DFT results

Formula, Case, Method, Remark, Result
gas-phase reaction MgCl(OtBu) → MgCl + OtBu, -, ωB97M(2)//PBE0-D3(BJ), not checked against measurements, BDE at 298 K 389.6 kJ mol⁻¹
gas-phase reaction GaCl2(NMe2) → GaCl2 + NMe2, -, CCSD(T)//PBE0-D3(BJ), not checked against measurements, BDE at 298 K 324.1 kJ mol⁻¹
gas-phase reaction LaCp2(tBu) → LaCp2 + tBu, -, r2SCAN-D4//PBE0-D3(BJ), not checked against measurements, BDE at 298 K 202.7 kJ mol⁻¹
gas-phase reaction BCl2(hmds) → BCl2 + hmds, hmds: bis(trimethylsilyl)amido, ωB97M-V//PBE0-D3(BJ), not checked against measurements, BDE at 298 K 557.6 kJ mol⁻¹; ΔG_r at 298 K and 1 bar 492 kJ mol⁻¹; ΔG_r at 500 K and 1 bar 447 kJ mol⁻¹; ΔG_r at 700 K and 1 bar 404 kJ mol⁻¹
gas-phase reaction ZrF3Cl → ZrF3 + Cl, -, PBE0-D3(BJ), not checked against measurements, "BDE at 298 K 490.5 kJ mol⁻¹; reaction entropy ΔS_r (298 K, 1 bar) 132 J/(mol K)"
gas-phase reaction Sc(dmap)3 → Sc(dmap)2 + dmap, dmap: 1-dimethylamino-2-propoxo, ωB97M-V//PBE0-D3(BJ), not checked against measurements; the functionals disagree widely, BDE at 298 K 530.0 kJ mol⁻¹; ΔG_r at 298 K and 1 bar 459 kJ mol⁻¹; ΔG_r at 500 K and 1 bar 410 kJ mol⁻¹; ΔG_r at 700 K and 1 bar 361 kJ mol⁻¹
gas-phase reaction CHBr3 → CBr3 + H, -, ωB97M(2)//PBE0-D3(BJ), -, BDE at 298 K 393.4 kJ mol⁻¹
gas-phase reaction B(NiPr2)3 → B(NiPr2)2 + NiPr2, -, PBE0-D3(BJ), not checked against measurements, "BDE at 298 K 373.8 kJ mol⁻¹; reaction entropy ΔS_r (298 K, 1 bar) 259 J/(mol K)"
gas-phase reaction Si(OMe)3(Me-amd) → Si(OMe)2(Me-amd) + OMe, "Me-amd: N,N'-dimethylacetamidinato", CCSD(T)//PBE0-D3(BJ), not checked against measurements, BDE at 298 K 466.3 kJ mol⁻¹
gas-phase reaction Ir(iPr-amd)(cod) → Ir(cod) + iPr-amd, "cod: 1,5-cyclooctadiene, iPr-amd: N,N'-diisopropylacetamidinato", r2SCAN-D4//PBE0-D3(BJ), not checked against measurements, BDE at 298 K 448.5 kJ mol⁻¹
gas-phase reaction PtCl3 → PtCl2 + Cl, -, PBE0-D3(BJ), not checked against measurements; spin-orbit coupling is treated only roughly, "BDE at 298 K 189.5 kJ mol⁻¹; reaction entropy ΔS_r (298 K, 1 bar) 98 J/(mol K)"
gas-phase reaction V(CF3)4 → V(CF3)3 + CF3, -, PBE0-D3(BJ), "the functionals disagree widely; a species has a lower, rearranged form", "BDE at 298 K 188.0 kJ mol⁻¹; reaction entropy ΔS_r (298 K, 1 bar) 236 J/(mol K)"
gas-phase reaction SiCpF3 → SiCpF2 + F, -, r2SCAN-D4//PBE0-D3(BJ), -, BDE at 298 K 660.1 kJ mol⁻¹
gas-phase reaction ZrI → Zr + I, -, r2SCAN-D4//PBE0-D3(BJ), not checked against measurements; spin-orbit coupling is treated only roughly; a ground state's spin is unsure, BDE at 298 K 353.1 kJ mol⁻¹
gas-phase reaction Rh(allyl)(CO)3 → Rh(CO)3 + allyl, -, ωB97M-V//PBE0-D3(BJ), not checked against measurements, BDE at 298 K 227.2 kJ mol⁻¹; ΔG_r at 298 K and 1 bar 169 kJ mol⁻¹; ΔG_r at 500 K and 1 bar 128 kJ mol⁻¹; ΔG_r at 700 K and 1 bar 88 kJ mol⁻¹
gas-phase reaction SiCl2(thf) → SiCl2 + THF, thf: tetrahydrofuran, r2SCAN-D4//PBE0-D3(BJ), not checked against measurements, BDE at 298 K 79.9 kJ mol⁻¹
gas-phase reaction Ti(SiMe3)Cl3 → TiCl3 + SiMe3, -, ωB97M-V//PBE0-D3(BJ), not checked against measurements, BDE at 298 K 181.0 kJ mol⁻¹; ΔG_r at 298 K and 1 bar 128 kJ mol⁻¹; ΔG_r at 500 K and 1 bar 90 kJ mol⁻¹; ΔG_r at 700 K and 1 bar 52 kJ mol⁻¹
gas-phase reaction GeF4(C2H4) → GeF4 + C2H4, -, ωB97M(2)//PBE0-D3(BJ), not checked against measurements; a ligand is only loosely held, BDE at 298 K 7.8 kJ mol⁻¹
the gas-phase reaction SnBr → Sn + Br, -, ωB97M-V//PBE0-D3(BJ), spin-orbit coupling is treated only roughly, BDE at 298 K 303.9 kJ mol⁻¹; ΔG_r at 298 K and 1 bar 280 kJ mol⁻¹; ΔG_r at 500 K and 1 bar 264 kJ mol⁻¹; ΔG_r at 700 K and 1 bar 247 kJ mol⁻¹
gas-phase reaction Ba(acnac)2 → Ba(acnac) + acnac, acnac: 4-methylamino-3-penten-2-onato, ωB97M(2)//PBE0-D3(BJ), not checked against measurements, BDE at 298 K 420.0 kJ mol⁻¹
gas-phase reaction CuCp(C2Me2) → CuCp + butyne, "C2Me2: 2-butyne, butyne: 2-butyne", CCSD(T)//PBE0-D3(BJ), -, BDE at 298 K 183.6 kJ mol⁻¹
the gas-phase reaction Ir(Me-amd)3 → Ir(Me-amd)2 + Me-amd, "Me-amd: N,N'-dimethylacetamidinato", PBE0-D3(BJ), not checked against measurements, "BDE at 298 K 264.0 kJ mol⁻¹; reaction entropy ΔS_r (298 K, 1 bar) 197 J/(mol K)"
gas-phase reaction FeI3 → FeI2 + I, -, CCSD(T)//PBE0-D3(BJ), a large T1 diagnostic, BDE at 298 K 146.0 kJ mol⁻¹
gas-phase reaction Ga(OH)3 → Ga(OH)2 + OH, -, PBE0-D3(BJ), not checked against measurements, "BDE at 298 K 408.4 kJ mol⁻¹; reaction entropy ΔS_r (298 K, 1 bar) 159 J/(mol K)"